Simulation summary

Crystal & Case & Theory & Remark & r(Br-Al) at the TS, bond formed [Å] & r(Si-F) at the TS, bond formed [Å] & Si-Br separation at the saddle point (bond broken in the reaction) [Å] & Lower bound on the imaginary frequency of the transition state [cm^-1] \\
\hline
amorphous AlOF model & ligand transfer F* + SiBr4 → Br* + SiFBr3, which hands Br to a top Al atom (originally bonded to 4 F and 2 O), 1.39 nm² surface cell & r2SCAN+rVV10 & one site of one small amorphous model; the starting site has a lower form & 2.89 & 1.81 & 2.42 & 24 \\